According to PBE0, Ti2Lu2La3KO12 (Pn-3) has a formation energy of -3.39 eV/atom.

At the r2SCAN level, RaLa2ZnTe5 (I4/mcm) shows a formation energy of -1.60 eV/atom.

According to PBEsol, BeLiSi (P63/mmc) has a formation energy of -0.03 eV/atom.

According to r2SCAN, MgHgAu4O8 (P2/c) has a formation energy of -0.62 eV/atom.

According to r2SCAN+rVV10, Ag3NaSi2O6 (Pca21) has a formation energy of -1.82 eV/atom.

According to r2SCAN, Co2Fe19Ta19Zr2Sr8Sb21S8 (P3m1) has a formation energy of -0.66 eV/atom.

According to r2SCAN+U, Ta6V3O11 (P-3m1) has a formation energy of -2.42 eV/atom.

At the r2SCAN level, MoVO5F (Pc) shows a formation energy of -2.33 eV/atom.

According to r2SCAN, AlBiSe2 (I4/mcm) has a formation energy of -0.42 eV/atom.

At the r2SCAN+rVV10 level, W2RuTe4 (P-1) shows a formation energy of -0.21 eV/atom.

At the r2SCAN level, Be5HgI12 (P1) shows a formation energy of -0.61 eV/atom.

At the r2SCAN level, ZnHgSe2 (P4122) shows a formation energy of -0.47 eV/atom.

According to r2SCAN, Tl2Ta3O9TeF3 (P213) has a formation energy of -2.58 eV/atom.

According to r2SCAN+rVV10, SnNa2SCl2 (Imm2) has a formation energy of -1.51 eV/atom.

According to PBEsol, Tc4Mo3Ta (Im-3m) has a formation energy of -0.04 eV/atom.

At the r2SCAN level, BeLu2O4 (Pnma) shows a formation energy of -3.57 eV/atom.

According to r2SCAN+rVV10, ZrMg2Dy4GeO12 (P-1) has a formation energy of -3.47 eV/atom.

According to r2SCAN, Na2TlW2Mo2O12 (P42/nnm) has a formation energy of -2.10 eV/atom.

According to r2SCAN+rVV10, Cs4RuC6N6 (C2/m) has a formation energy of -0.42 eV/atom.

According to r2SCAN, NbC6 (R-3m) has a formation energy of 0.68 eV/atom.

At the r2SCAN level, In4CuN4 (P-6m2) shows a formation energy of 0.10 eV/atom.

According to r2SCAN, CuLaAsO (P4/nmm) has a formation energy of -1.94 eV/atom.

At the PBEsol level, TaHf2GaO8 (I-42m) shows a formation energy of -2.99 eV/atom.

At the r2SCAN level, TaDyN2Se (P3m1) shows a formation energy of -1.56 eV/atom.